AgLi3Br4 (space group No. 31) by DFT-HSE06 -> calculated E_g^dir 4.69 eV, bandgap calculated with spin–orbit coupling (SOC) 4.63 eV
Co4ZnGe6 (space group I-42m) by DFT-r2SCAN -> Co 3d electron count per atom (filled states) 8.1, mean energy of the filled cobalt 3d states measured from the Fermi level -2.23 eV, Zn 3d electron count per atom (filled states) 10, mean energy of the filled zinc 3d states measured from the Fermi level -7.57 eV, Ge 4s electron count per atom (filled states) 1.5, mean energy of the filled germanium 4s states measured from the Fermi level -9.10 eV
IrRuYB2 (space group No. 119) by DFT-r2SCAN -> DOS(E_F) (with SOC) 0.20 per eV per atom, cohesive energy per atom with spin-orbit coupling (SOC) 6.49 eV/atom
TaTlS3 (space group No. 62) by r2SCAN shifted to the HSE06 gap -> refractive index in the long-wavelength limit 3.10, ion-clamped dielectric constant 9.62, 589 nm refractive index 3.05, zero-frequency electronic birefringence Δn(0) 0.443, birefringence Δn at 589 nm 0.165, direct optical absorption onset E_onset at 1 μm⁻¹ 1.31 eV
PdHfMg (space group No. 129) by DFT-r2SCAN -> real part of the relative permittivity at 633 nm 2.8, imaginary part of the dielectric function at 633 nm 21
AgCaSeF (space group No. 129) by DFT-r2SCAN -> calculated band gap 1.57 eV
GaPbCsF6 (space group No. 149) by DFT-r2SCAN -> calculated E_g^dir 5.22 eV, bandgap calculated with spin–orbit coupling (SOC) 4.59 eV
K3TlSe2O8 (space group No. 164) by DFT-r2SCAN -> K 3p electron count per atom (filled states) 6.0, VBM-referenced center of mass of the occupied K 3p partial DOS -11.76 eV, Tl 6s electron count per atom (filled states) 1.8, VBM-referenced center of mass of the occupied Tl 6s partial DOS -2.21 eV, Tl 6p electron count per atom (filled states) 0.5, VBM-referenced center of mass of the occupied Tl 6p partial DOS -3.84 eV
Ga5Y2 (space group No. 12) by DFT-r2SCAN -> density of electronic states at ε_F 0.24 per eV per atom
Cu3La4O4Se4 (space group No. 121) by DFT-r2SCAN -> heat of formation -2.35 eV/atom
YPd2P2 (space group P4/nmm) by DFT-r2SCAN -> d_NN(Pd–P) 2.34 Å, d_NN(Y–P) 3.12 Å
GaZn2Ba6 (space group No. 71) by DFT-r2SCAN -> Ba 5p electron count per atom (filled states) 6.0, mean energy of the filled barium 5p states measured from the Fermi level -14.44 eV, Zn 3d electron count per atom (filled states) 10, mean energy of the filled zinc 3d states measured from the Fermi level -7.27 eV, Ga 4s electron count per atom (filled states) 1.8, mean energy of the filled gallium 4s states measured from the Fermi level -5.37 eV
RhRu2YC (space group No. 123) by DFT-r2SCAN -> reflectance at 450 nm 50 %, reflectance at 550 nm 51 %, reflectance at 633 nm 48 %, reflectance at 650 nm 47 %
Pt3Co2Cr (space group No. 65) by DFT-r2SCAN -> d_NN(Co–Pt) 2.65 Å, d_NN(Cr–Pt) 2.69 Å
IrNi (space group No. 12) by DFT-r2SCAN -> density of electronic states at ε_F 1.09 per eV per atom
Zn3W2V4C3 (space group No. 15) by DFT-r2SCAN -> atomic volume 12.2 Å3/atom